DFT results

1. (101) surface of α-cristobalite SiO<sub>2</sub> with 4.9 Q³ silanols/nm², band of the Si-O stretch of OH bonded to Si (mixed with the bend of OH bonded to Si; the lower in wavenumber of 2 such; one mode per cell) at the reacting site after the step O-HfCl2(OH)* + H2O → O-HfCl(OH)2* + HCl (earlier: HfCl4 binds at O-H and loses Cl as HCl, then H2O replaces the grafted group's Cl with OH, releasing HCl), in-plane cell area of 1.6 nm²: GGA-PBEsol (remark: the product may have lower forms) mean length of the stretching bonds 1.620 Å
2. initially bare GaN(10-10), after replacing 2 N by 3 O at 1.0 places per nm², surface area of 0.99 nm² per cell: r²SCAN+rVV10 mean Bader charge before the modification (surface Ga bonded to 2 O of the added atoms) 1.60 e, mean Bader charge after the modification (surface Ga bonded to 2 O of the added atoms) 1.78 e, mean length of the intact back bonds to N before the modification (surface Ga bonded to 2 O of the added atoms) 1.926 Å, mean length of the intact back bonds to N after the modification (surface Ga bonded to 2 O of the added atoms) 1.959 Å